Computed values

HSE06 gives an O vacancy near the interface of monoclinic HfO2(001) on amorphous SiO2 (5.9 Å into the monoclinic HfO2 from interface 2, at a site bonded to 3 Hf) (remark: one site in one model) a net spin magnetic moment in charge state 0 of 0.00 Bohr magnetons and a shortest Hf-Hf distance across the vacancy in charge state 0 of 3.28 Å.
ωB97M-V//r2SCAN+rVV10 predicts that HfF₄/diamond(100)-(2×1) with one H on every dimer atom (undissociated, 0.99 molecules/nm²) (remark: not checked against measurements) has an adsorption energy E_ads (negative = exothermic) of -0.35 eV.
binary-encounter-Bethe (BEB) theory on Hartree-Fock orbitals with an ωB97M-V threshold gives gaseous W(CO)4(SMe2) (name: tetracarbonyl(dimethyl sulfide)tungsten) (remark: not checked against measurements; Hartree-Fock's electronic state may differ from DFT's) a 8 eV total electron ionisation (EI) cross-section of 0.193 Å², a 10 eV total electron ionisation (EI) cross-section of 1.44 Å², a 12 eV total electron ionisation (EI) cross-section of 2.69 Å², a 15 eV total electron ionisation (EI) cross-section of 4.50 Å², a 20 eV total electron ionisation (EI) cross-section of 8.70 Å² and a 30 eV total electron ionisation (EI) cross-section of 16.3 Å².
ωB97M-V//ωB97X-D3(BJ) predicts that the gas-phase dissociative ionization e⁻ + C5Me5H → C9H13⁺ (SMILES CC1=C(C)C(C)=C(C)[CH]1) + CH3 + 2 e⁻ (parent molecule: pentamethylcyclopentadiene) (remark: a ground state's spin is unsure) has a 0 K thermochemical threshold energy of 10.01 eV.
scalar-relativistic CCSD(T) predicts that an isolated system of one neutral vanadium atom and one neutral thallium atom (head-on approach along the lowest potential curve found, at the stated c.m. energy) (remark: not checked against measurements; lacks spin-orbit coupling, which matters here) has a distance of closest approach at 1 eV of 2.146 Å, a distance of closest approach at 3 eV of 1.980 Å, a distance of closest approach at 10 eV of 1.728 Å, a distance of closest approach at 30 eV of 1.455 Å and a distance of closest approach at 100 eV of 1.147 Å.
r²SCAN gives polar orthorhombic (Pca21) HfO2 with La on 6.25% of the cation sites and F on 3.12% of the anion sites (stress-free, one quasi-random Hf30La2O62F2 cell, uniform polarization reversal with oxygen crossing the cation planes, through Pbcm) (remark: not checked against measurements) a polarization switching barrier of 176.8 meV per formula unit, an energy of the switched state relative to the initial state, with the dopant sites unchanged of 7.1 meV per formula unit and a half the switched polarization along c of 68.7 μC cm⁻².
HSE06 on r2SCAN geometries predicts that a Ga atom (bonded to 4 O; 2.70 Å from the defect) at an O vacancy (charge +2; the missing O was bonded to 1 In and 2 Ga; nearest metals In at 2.0 Å, Ga at 2.6 Å, Ga at 2.7 Å, Zn at 3.1 Å and Zn at 3.3 Å) in amorphous In-Ga-Zn oxide (In:Ga:Zn = 2:1:1) (remark: such values missed their lab check; a learned potential made the glass) has a quadrupole interaction constant C_Q of the ⁷¹Ga nucleus of 16.3 MHz.
r2SCAN+rVV10//rev-vdW-DF2 gives atomic H adsorbed on Mo(110) (remark: the same calculation in rev-vdW-DF2 missed its lab check) a formation energy referenced to gas-phase H₂ of -0.81 eV.
r2SCAN-D4//ωB97X-D3(BJ) gives the gas-phase ion-pair formation e⁻ + MoO2(acac)2 → MoO(acac)2⁺ + O⁻ + e⁻ (acac: acetylacetonato) (remark: not checked against measurements) a 0 K thermochemical threshold energy of 9.56 eV.
r²SCAN gives a Ga atom (bonded to 5 O; 2.84 Å from the defect) at interstitial H (charge -1; as a hydroxyl; nearest metals In at 2.4 Å, In at 2.5 Å, In at 2.6 Å, Ga at 2.8 Å and In at 3.1 Å) in amorphous InGaO_x (In/Ga = 2/1) (remark: such values missed their lab check; a learned potential made the glass; the structure isn't a minimum in HSE06; it may ionize in a larger cell; metals trap two of the electrons, and in HSE06 such forms are almost never as stable as charge +1) a quadrupole interaction constant C_Q of the ⁷¹Ga nucleus of 8.0 MHz and a η (EFG) of 0.72.
ωB97M-V//ωB97X-D3(BJ) predicts that gaseous WHF⁻ (quartet, anion of: fluorohydridotungsten) (remark: a ground state's spin is unsure) has an Eel(S = 5/2) − Eel(S = 3/2) of 0.23 eV.
PBEsol gives wurtzite GaN alloyed with Be and Sn at 25% and 25% of the cation sites, respectively (cell and ions relaxed to zero stress, single Ga₂₄Be₁₂Sn₁₂N₄₈ SQS cell) (remark: not checked against measurements) a longitudinal acoustic velocity along c (open circuit) of 7.45 km s⁻¹.
RPBE-D3//r2SCAN+rVV10 predicts that SiHMe3 adsorbed on a free monolayer of MoS2 (undissociated, 0.72 molecules/nm²) (remark: not checked against measurements) has an adsorption energy E_ads (negative = exothermic) of -0.41 eV.
r²SCAN gives O diffusion along the fcc Al Σ3[11̄0](112) STGB (remark: this method missed its lab check) a diffusion activation energy along [11̄0], including any defect formation of 0.54 eV, a diffusion activation energy along [111̄], including any defect formation of 1.12 eV, a change in diffusion activation energy from bulk to boundary (direction of lowest activation energy) of -0.69 eV and an activation enthalpy of s·δ·Dgb relative to volume diffusion, lowest-energy direction of -0.92 eV.
r²SCAN predicts that an O atom (bonded to 2 Ga and 1 Zn at 1.85 to 2.02 Å) in amorphous InGaZnO4 of low density (5.53 g/cm³) (defect-free, quenched sample 2) (remark: such values missed their lab check; a learned potential made the glass; the sign means little, as η is near 1) has a NQCC C_Q for ¹⁷O of 5.48 MHz and a η (EFG) of 0.94.
TASK predicts that an O vacancy near the interface of Hf0.5Zr0.5O2/SiO2 on Si(001) (0.8 Å into the amorphous SiO2 from interface 3, the second interface of SiO2 with Hf0.5Zr0.5O2, at a site bonded to 1 Hf + 1 Si + 1 Zr) (remark: one site in one model; one charge is only metastable; the defect moves or rebonds away from this site; not converged with the cell's size; the same calculation in HSE06 missed its lab check) has a (+2/0) charge transition level above the Si VBM of -0.35 eV and a (+1/0) charge transition level above the Si VBM of -0.94 eV.